First-principles data

rVV10 run on diarsenic tritelluride (As2Te3) (P-1), Si_As, 1 out of 14 finished: lattice constant a = 4.146 Å, lattice constant b = 4.148 Å, lattice constant c = 10.15 Å, mean distance from the doped site to its 6 nearest neighbours = 2.909 Å, change in volume per atom = -0.466 %
r²SCAN run on TaMn2Ga (Fm-3m), Nb substituting for Ta, 1 in 8 finished: lattice constant a = 6.158 Å, mean distance from the doped site to its 8 nearest neighbours = 2.673 Å, change in volume per atom = 0.390 %
r²SCAN run on NiCu3 (I4/mmm), Li substituting for Ni, 1 in 8 finished: lattice constant a = 3.567 Å, lattice constant c = 7.023 Å, mean distance from the doped site to its 12 nearest neighbours = 2.526 Å, change in volume per atom = 0.362 %
r²SCAN run on SnTe5 (P2/m) finished: lattice constant a = 5.715 Å, lattice constant b = 4.279 Å, lattice constant c = 8.149 Å, density = 6.326 g/cm³, mean distance to the nearest neighbour = 2.960 Å, β of the conventional cell = 94.63 °